DFT results

Task: estimate the r2SCAN+SOC result for ordered Ir2Si0.75Ge0.25 [Pm].
Answer: density of states within about 0.4 eV of the Fermi level 0.476 states/eV per atom

Task: estimate the r²SCAN result for a neutral Ca vacancy (site 1 of 2) in Ca4YSe5 [I4/mmm] (30-atom cell).
Answer: density of states within about 0.4 eV of the Fermi level 0.084 states/eV per atom

Task: estimate the DFT-LDA result for CuAgO2 [I4122].
Answer: density of states within about 0.4 eV of the Fermi level 0.512 states/eV per atom, shear modulus (Hill average) 11.50 GPa, Young's modulus (Hill average) 33.68 GPa and Poisson's ratio (Hill average) 0.465

Task: estimate the HSE12s result for the neutral point defect V_Zn (site 1 of 4) in Mg3RuZn8 [P3m1] (36-atom simulation cell).
Answer: density of states within about 0.4 eV of the Fermi level 0.219 states/eV per atom

Q: What does r²SCAN give for the neutral point defect V_B in Mn2Rh6B [Fm-3m] (36-atom simulation cell)?
A: The density of states within about 0.4 eV of the Fermi level is 1.043 states/eV per atom, the spin polarisation near the Fermi level is 28.17 % and the largest spin moment on one atom is 4.144 μB.

Task: estimate the GGA-PBEsol result for Ti substituting for Y in Y4SiSb2 [I-42d] (1 in 16).
Answer: density of states within about 0.4 eV of the Fermi level 0.776 states/eV per atom, spin polarisation near the Fermi level 1.06 %, net spin moment of the cell 1.571 μB and largest spin moment on one atom 0.827 μB

Q: What does HSE give for Zr5Ge2Sb [Fmmm]?
A: The density of states within about 0.4 eV of the Fermi level is 0.678 states/eV per atom.

Task: estimate the TM result for the point defect Br_I in AgCu2I4 [I-4] (1 in every 20 substituted).
Answer: density of states within about 0.4 eV of the Fermi level 0.790 states/eV per atom

Task: estimate the GGA-PBEsol result for a neutral Se vacancy (site 3 of 7) in a sheet of Hf2Ti2Se7Te (36-atom cell).
Answer: density of states within about 0.4 eV of the Fermi level 0.380 states/eV per atom

Task: estimate the r2SCAN+rVV10 result for Ta2Co3Si [P63/mmc].
Answer: density of states within about 0.4 eV of the Fermi level 0.928 states/eV per atom

Q: What does HSE give for the neutral point defect Ti_W (site 2 of 2) in W2TiSi2C5 [R3m] (40-atom simulation cell)?
A: The density of states within about 0.4 eV of the Fermi level is 0.244 states/eV per atom.

Task: estimate the OFR2 result for TiNi9Sb2 [P4/mmm].
Answer: density of states within about 0.4 eV of the Fermi level 0.658 states/eV per atom